Simulation summary

At the PBEsol level, Ga substituting for C (site 1 of 2) in SnC3O8 in C2 (1 in 6) shows a cell length a of 6.093 angstrom, a lattice parameter b of 6.304 angstrom, a c-axis length of 6.426 angstrom, an average bond length at the dopant site (4 nearest neighbors) of 1.888 angstrom and a relative variation of the volume per atom of 7.507 %.
At the PBEsol level, AlGa2PAs2 in Pm shows a cell length a of 6.847 angstrom, a lattice parameter b of 3.961 angstrom and a c-axis length of 9.692 angstrom.
At the PBE level, AlInN2 in Cm shows a cell length a of 11.01 angstrom, a lattice parameter b of 3.328 angstrom, a c-axis length of 9.472 angstrom and an interaxial angle β in the conventional cell of 114.8 °.
At the PBEsol level, Al5Cu3Ru2 in C2/m shows a cell length a of 12.54 angstrom, a lattice parameter b of 4.202 angstrom, a c-axis length of 5.109 angstrom, a volumetric mass density of 6.732 g/cm^3, an average nearest-neighbor distance ⟨dNN⟩ of 2.501 angstrom and an interaxial angle β in the conventional cell of 104.8 °.
According to PBE, boron phosphide in I-4m2 (under +1.5% of biaxial strain in the (001) plane) has a cell length a of 3.264 angstrom and a c-axis length of 4.519 angstrom.
According to PBEsol, a Ga substitutional on Al (next to 1 As and 3 Sb) in Al2In2SbAs3 in R3m (1 in 8) has a cell length a of 4.248 angstrom, a c-axis length of 41.60 angstrom, an average bond length at the dopant site (4 nearest neighbors) of 2.575 angstrom and a relative variation of the volume per atom of -0.145 %.
According to PBE+D3(BJ), 3R-molybdenum disulfide in R3m has a cell length a of 3.152 angstrom, a c-axis length of 17.95 angstrom, a volumetric mass density of 5.163 g/cm^3, an average nearest-neighbor distance ⟨dNN⟩ of 2.399 angstrom and an average interlayer spacing of 5.983 angstrom. Measurements on it find a = 3.16, c = 18.33 Å (3R) and a density of 5.0098 g/cm³ (3R, single crystal).
At the r2SCAN level, a Mg substitutional on Na in nitratine (sodium nitrate) (1 in 8) shows a cell length a of 4.985 angstrom, a c-axis length of 16.27 angstrom, an average bond length at the dopant site (6 nearest neighbors) of 2.105 angstrom and a relative variation of the volume per atom of -3.019 %.
At the PBEsol level, BaCaTi2O6 in P4/mmm shows a cell length a of 5.545 angstrom, a c-axis length of 3.905 angstrom, a volumetric mass density of 5.104 g/cm^3, an average nearest-neighbor distance ⟨dNN⟩ of 2.116 angstrom and an avg. distance from Ca to its 12 NNs of 2.746 angstrom.
According to PBE, Te substituting for I (3-fold site) in SrI2 in Pnma (1 in 16) has a cell length a of 12.57 angstrom, a lattice parameter b of 5.030 angstrom, a c-axis length of 8.550 angstrom, an average bond length at the dopant site (3 nearest neighbors) of 3.315 angstrom and a relative variation of the volume per atom of 0.340 %.
At the PBE+D3(BJ) level, a Fe substitutional on Mo in MoWS4 in P-6m2 (1 in 4) shows a cell length a of 3.150 angstrom, a c-axis length of 12.05 angstrom, an average bond length at the dopant site (6 nearest neighbors) of 2.325 angstrom and a relative variation of the volume per atom of -0.532 %.
According to PBEsol, Pb substituting for Sn in Mn3Sn in P63/mmc (1 in 6) has a cell length a of 5.387 angstrom, a c-axis length of 4.253 angstrom, an average bond length at the dopant site (12 nearest neighbors) of 2.736 angstrom and a relative variation of the volume per atom of 0.888 %.